Simulation summary

According to r2SCAN meta-GGA, Mg solute at the (21-31) twin boundary in hexagonal close-packed Ru (substituting for Ru 0.2 Å from the boundary plane, one solute atom per 0.93 nm²) (remark: this method missed its lab check) has a segregation energy ΔE_seg from a bulk Ru substitutional site (negative if bound) of -0.85 eV.